Simulation summary

GaAl2PAs2 (space group Cm, #8), under biaxial strain of -2.25% in the (001) plane, other dimensions fixed by PBEsol -> electron effective mass m* 0.32 m0
TiSi3O8 (space group P3m1, #156) by LDA (remark: doubtful) -> electron effective mass m* 4.40 m0
zinc monoxide (ZnO) (space group F-43m, #216), [001]–[110] shear strain: +5.4% by PBE -> electron effective mass m* 0.13 m0; vs measured: unstrained ZnO (phase not stated): electron mass = 0.27 m_e (4 K)
CuGaSSe (space group Cc, #9), -2.4% (100) biaxial strain by RPBE -> electron effective mass m* 0.09 m0
Ag2AlInTe4 (space group I-4, #82) by PBEsol+D3(BJ) -> electron effective mass m* 0.06 m0
PbCa3O4 (space group C2/m, #12) by PBE+D3(BJ) -> electron effective mass m* 1.51 m0
W3MoS4Se4 (space group Cm, #8) by PBE+D3(BJ) (remark: doubtful) -> electron effective mass m* 0.55 m0
CdPbO2, two-dimensional (2D) nanosheet by PBE+D3 -> electron effective mass m* 0.76 m0
Bi4S3Te3, sheet, +2.4% biaxial strain in its plane by PBEsol -> electron effective mass m* 0.11 m0
YSc2Ga3N6 (space group P3m1, #156), 3 GPa by PBEsol -> electron effective mass m* 0.40 m0
Hf2ZrTiO8 (space group R3m), at 8 GPa by r²SCAN -> electron effective mass m* 2.56 m0
Li6MoO6 (space group R-3, #148) by r²SCAN (remark: doubtful) -> electron effective mass m* 1.70 m0